{"compound": "SnSeO₅", "space_group": "C2/c", "method": "HSE06 hybrid DFT", "formation energy from the elements [eV/atom]": -0.99}